Simulation summary

| Compound | System | Functional | Remark | ECN_av(Si) | Mean distance from Si to its bonded neighbours [angstrom] | Average net Bader charge per Si atom [e] | Average change in bond vectors far from the dopants [angstrom] |
|---|---|---|---|---|---|---|---|
| free-standing (111) slab of polar orthorhombic (Pca21) ZrO2 with 6 cation layers | polar axis c, with 1 × (OH⁻ added on the positive face and H⁺ added on the negative face), doped with 1 Si for Zr per 46 Å² cell, dopants in the outermost cation layer at the polarization's positive face | r2SCAN+rVV10 | not checked against measurements | 4.0 | 1.640 | 3.20 | 0.01 |